First-principles data

r2SCAN ΔSCF on r2SCAN+rVV10 geometries run on bare monoclinic HfO2(-111), F atom (bonded to Cl, and to Hf of the surface; F-Cl 1.93 Å, F-surface Hf 2.20 Å) of intact adsorbed ClF3, coverage 0.76 per nm² (remark: not checked against measurements; at best metastable, as a reacted form is lower) finished: initial-state part of the F 1s shift (relative to F bonded to Cl in gaseous ClF3, 1.71 Å from its heavy neighbour) = -0.17 eV
r2SCAN ΔSCF on r2SCAN+rVV10 geometries run on clean, dimerized Si₀.₅Ge₀.₅(100) with p(2x2) dimer buckling, F atom (bonded to Si of the surface) of reacted WF6 (split into F5W (on Ge and Si) and F (on Si)), coverage 0.82 per nm² (remark: not checked against measurements; one random arrangement of the alloy; other products may be lower) finished: initial-state term of ΔEB(F 1s) relative to F attached to W in WF₆ gas = -1.53 eV
r2SCAN ΔSCF on r2SCAN+rVV10 geometries run on bare (0001)-oriented β-Si₃N₄ surface, F atom (bonded to C; F-C 1.33 Å; one of 6 alike) of intact adsorbed octafluorocyclobutane, coverage 0.67 per nm² (remark: not checked against measurements; the surface is metastable, as it has a lower form; at best metastable, as a reacted form is lower) finished: initial-state term of ΔEB(F 1s) relative to F attached to C in C₄F₈ gas = 0.68 eV
r2SCAN ΔSCF on r2SCAN+rVV10 geometries run on uncovered (111) face of copper, F atom (bonded to Nb; F-Nb 1.84 Å) of intact adsorbed NbF5, coverage 1.14 per nm² (remark: not checked against measurements) finished: initial-state part of the F 1s shift (relative to F bonded to Nb in gaseous NbF5, a mean over 5 such atoms, after adding the adsorbate-free surface's work function) = 0.09 eV